Calculated properties

* H-passivated Si(110) (one H per top Si atom) in which 4.8 H/nm² have been swapped for Cl, 1.25 nm² surface cell: r2SCAN+rVV10 (remark: this method missed its lab check on level shifts) valence band maximum of the slab's upper half relative to vacuum -5.62 eV, conduction band edge of the slab's upper half on the absolute (vacuum) scale -4.41 eV
* AlN(0001) (0.75 ML NH2 + 0.25 ML NH3, occupying all Al top sites), 1.00 nm² surface cell: r2SCAN+rVV10 (remark: the polar slab has an unscreened field) valence band maximum of the slab's upper half relative to vacuum -5.17 eV, conduction band edge of the slab's upper half on the absolute (vacuum) scale -0.79 eV
* initially bare β-Si3N4(10-10), after replacing 4.5 N per nm² by 3 Cl each, 1.32 nm² cell: r2SCAN+rVV10 (remark: a rebuilt layer, which a real surface needn't reach) valence band maximum of the slab's upper half relative to vacuum -7.27 eV, conduction band edge of the slab's upper half on the absolute (vacuum) scale -2.41 eV
* initially bare α-quartz SiO2(0001), closed by siloxane bridges, after adsorbing 3.5 HBr per nm², 1.44 nm² cell: HSE06//r2SCAN+rVV10 (remark: a rebuilt layer, which a real surface needn't reach) valence band maximum of the slab's upper half relative to vacuum -8.11 eV, conduction band edge of the slab's upper half on the absolute (vacuum) scale -1.48 eV
* Si0.5Ge0.5(100)-(2×1), with one Cl on each dimer atom, after replacing 3.3 Cl per nm² by F, 1.23 nm² cell: r2SCAN+rVV10 (remark: one random arrangement of the alloy; this method missed its lab check on level shifts) valence band maximum of the slab's upper half relative to vacuum -6.60 eV, conduction band edge of the slab's upper half on the absolute (vacuum) scale -5.35 eV
* HfO2 (amorphous, initially bare) after HF adsorption to a surface coverage of 15.1 per square nanometer, 1.20 nm² surface cell: r2SCAN+rVV10 (remark: a rebuilt layer, which a real surface needn't reach; one patch of a glass that a learned potential made) valence band maximum of the slab's upper half relative to vacuum -7.50 eV, conduction band edge of the slab's upper half on the absolute (vacuum) scale -3.02 eV